Simulation summary

| crystal | symmetry | functional | ΔEf [eV per atom] |
|---|---|---|---|
| monoclinic ordered MgLaLiSi1.5Ge0.5 | C2 | r2SCAN+SOC | -0.56 |